First-principles data

crystal	space group	system	theory	remark	result
(100) CaPd4Sb4SrTi2 surface	I-4, no. 82	-	r2SCAN	-	surface energy 0.87 J/m²
Sr2HgAs2	Cmc21	-	AMSET without the carriers' screening of phonons (r2SCAN's bands fitted to HSE06's, with spin-orbit coupling)	-	mobility of holes at 600 K by AMSET 23 cm²/(V s); peak power factor with holes at 600 K by AMSET 7.5 μW/(cm K²); Seebeck coefficient with 10¹⁹ holes per cm³ at 600 K by AMSET 319 μV/K; peak figure of merit with holes at 600 K for an assumed lattice 0.32; mobility of holes at 600 K by AMSET along the second-best axis 17 cm²/(V s); rate at which polar phonons scatter holes in the pure crystal at 600 K 143.2 per ps
AlNOZn	R3m, no. 160	temperature: 300, grain: 20	Boltzmann equation in PET-MAD, on a structure that the potential relaxed and DFT didn't	-	share of the lattice thermal conductivity that is tunnelling between modes at 300 K by the Boltzmann equation in a learned potential 0.76 %; share of the heat-carrying phonons' scattering that is by four-phonon collisions at 300 K by the Boltzmann equation in a learned potential 5.3 %; free path beyond which half of the heat is carried at 300 K by the Boltzmann equation in a learned potential 103.9 nm; lattice thermal conductivity along a at 300 K by the Boltzmann equation in a learned potential 60.61 W/(m K); lattice thermal conductivity along b at 300 K by the Boltzmann equation in a learned potential 60.61 W/(m K); lattice thermal conductivity along c at 300 K by the Boltzmann equation in a learned potential 46.82 W/(m K)
Al5As2Ga5Sb8	P2, no. 3	-	r2SCANh	-	formation energy -0.33 eV per atom
B4PrRu4	P4_2/n, no. 86	gap: HSE06	r2SCAN, with independent particles	-	thickness for an optical density of 3 at 193 nm 52 nm; film's refractive index n at 193 nm 1.81; film's extinction coefficient k at 193 nm 2.04
Mg4RhCu	P4/mcc	spin-orbit: if heavy	r2SCAN	-	phonon-limited resistivity at 300 K along the best direction in r2SCAN, with any correction for spin-orbit coupling 12.54 μΩ cm; ratio of the highest to the lowest resistivity by direction in r2SCAN, with any correction for spin-orbit coupling 1.38; phonon-limited resistivity at 77 K by Ziman's formula in r2SCAN, with any correction for spin-orbit coupling 2.23 μΩ cm; rise of the phonon-limited resistivity with temperature at 300 K in r2SCAN, with any correction for spin-orbit coupling 0.363 % per K; Drude lifetime of the electrons at 300 K 20.1 fs; plasma energy in r2SCAN 4.20 eV
Li2Ni6RhH9	P-3m1	-	r2SCAN	-	shear modulus 58 GPa; Young's modulus 152 GPa
AlGeNO2	Cc, no. 9	-	r2SCAN	-	density 5.21 g/cm³; energy above competing phases 215 meV/atom; cohesive energy 5.36 eV/atom
B19 WIr	Pmma	-	r2SCAN, from the Fermi surface	-	mean plasma frequency 6.58 eV
(311) zirconium dodecaboride surface	Fm-3m, no. 225	-	r2SCAN	perhaps lowered by a distortion	surface energy 2.82 J/m²
Ca3YSe3I	Pm-3m	-	r2SCAN+rVV10	-	contrast of the reflectance between polarisations at 555 nm 0 points
Ir3MgNbSb3V	Cm, no. 8	-	Meep, on r2SCAN with the gap of HSE06	-	wire-grid extinction ratio at 365 nm 61.8 dB; wire-grid transmittance at 365 nm 57 %